tetragonal Ge5 Hf3 O24 Sr8 (I4/mmm, No. 139) by DFT (r2SCAN) -> calculated band gap 3.9 eV
Pb3ZrTi2O12 (P2/c) by DD-RSH-CAM with spin-orbit coupling -> calculated band gap 2.4 eV